Within LAK with a full core hole on r2SCAN geometries, a random O atom in amorphous GaZnO_x (Ga/Zn = 2/1) (defect-free) (remark: such values missed their lab check; a learned potential made the glass) is found to have a 1σ width of the distribution of O K-edge spectral centroids over 64 absorbing sites of 0.20 eV, an E_centroid (O K-edge XAS, 528–548 eV, 1 eV broadening, calibrated to expt. ZnO peak, avg. of the 30 sites bonded to 2 Ga + 1 Zn) of 538.70 eV, an E_centroid (O K-edge XAS, 528–548 eV, 1 eV broadening, calibrated to expt. ZnO peak, avg. of the 4 sites bonded to 2 Ga + 2 Zn) of 538.73 eV, an O K-edge XAS centroid (528–548 eV, 1 eV broadening, calibrated to the measured ZnO peak, averaged over the 18 O sites bonded to 3 Ga) of 538.82 eV, an E_centroid (O K-edge XAS, 528–548 eV, 1 eV broadening, calibrated to expt. ZnO peak, avg. of the 7 sites bonded to 1 Ga + 2 Zn) of 538.62 eV and an E_centroid (O K-edge XAS, 528–548 eV, 1 eV broadening, calibrated to expt. ZnO peak, avg. of the 4 sites bonded to 1 Ga + 3 Zn) of 538.58 eV.
Mg on Si's site next to Mg on Si's site in 4H-SiC (P63mc) (4H polytype, charge 0, spin 2, on the hexagonal site of Si and the quasi-cubic site of Si, about C1 symmetry, nucleus: Si with 4 C at 1.82 to 1.89 Å, 1.82 Å from the atom with the most spin) was studied in PBEsol on HSE06 geometries (remark: a state with opposed spins is lower; the ground state is unsure; the isotropic part lacks core polarization), where its isotropic part of the ²⁹Si hyperfine tensor equals 6.23 MHz and its ²⁹Si anisotropic hyperfine parameter b (with A∥ = a + 2b) equals -0.62 MHz.
The 72 Ga atoms in a-Ga2O3 (defect-free, quenched sample 7) was studied in r2SCAN (remark: not checked against measurements; a learned potential made the glass), where its atom-to-atom spread (1σ) of the initial-state Ga 1s shift equals 0.27 eV, its minimum initial-state ΔBE(Ga 1s) referenced to the average BE equals -0.61 eV and its maximum ΔEB(Ga 1s) (initial-state, relative to the atoms' mean) equals 0.65 eV.
Within HSE06, V_N near the interfaces of Si3N4 on polar-terminated GaN (2.2 Å into the amorphous Si3N4 from interface 2, the N face, (000-1), of GaN against Si3N4, at a site bonded to 3 Si, Fermi level at the VBM of GaN, against N2 molecules) (remark: one site in one model; not checked against measurements) is found to have a formation energy (q = 0) of 2.19 eV and a formation energy (q = -1) of 6.09 eV.
Li on Mg's site next to N on O's site in MgO (Fm-3m) (charge +3, spin 1/2, about Cs symmetry, nucleus: N with 2 O at 1.36 Å, 1 Li at 1.86 Å and 3 Mg at 2.34 to 2.46 Å, part of the defect and with the most spin) was studied in DD-PBE0 on HSE06 geometries, where its isotropic part of the nitrogen-14 hyperfine tensor equals 42.7 MHz, its ¹⁴N anisotropic hyperfine constant b (A∥ = a + 2b) equals 39.3 MHz, its ¹⁴N nuclear quadrupole coupling constant equals 4.91 MHz and its Voronoi atomic spin population ρ equals 0.605 electrons.
the bimolecular oxidative-addition reaction between CoH(PF3)3(g) and SiH2Cl2(g) producing CoH(SiH2Cl)Cl(PF3)3(g) was studied in ωB97X-D3(BJ) (remark: an atom bridges the metal and another atom in the product), where its Si···Cl distance for the cleaved bond in the product equals 2.72 Å, its Mayer bond index for the cleaved Si-Cl bond in the product equals 0.20, its product Co-Si bond length (bond formed by the reaction) equals 2.27 Å, its product Mayer bond order for the newly created Co–Si bond equals 0.67, its product Co-Cl bond length (bond formed by the reaction) equals 2.24 Å and its product Mayer bond order for the newly created Co–Cl bond equals 0.79.
SiH2I on Si-terminated NbSi2(10-12) with a preadsorbed CH3 density of 7.8 × 10¹⁴ cm⁻² (1.53 nm² cell) was studied in r2SCAN+rVV10//rev-vdW-DF2 (remark: the same calculation in rev-vdW-DF2 missed its lab check on clean surfaces; the surface itself rearranges; an adsorbed state may be short-lived; may include a further rebuilding of the surface), where its formation energy (gas-phase references: SiH4, HI, H2) equals -0.98 eV.
Al_Zn in zincite (ZnO) (charge +1, C3v symmetry, local vibrational mode: the 2nd highest of 5, mainly a stretch of O-Al) was studied in PBEsol at r2SCAN's lattice (remark: its lab check passed, but had no case like this), where its harmonic vibrational frequency equals 659 1/cm.